Calculated properties

[r²SCAN] CaAl5P3 (space group P2_1/m, #11): volume per atom = 20.4 Å³/atom